First-principles data

C16H12CdN10O6 (No. 2) by r2SCAN+rVV10 => theoretical E_gap 2.23 eV